Au5CuSn6(10-10) in P-3m1, 3.7 Å thick film by PBE+D3(BJ) → density of electronic states g(E) within roughly 0.2 eV on either side of the Fermi level 0.604 states/eV per atom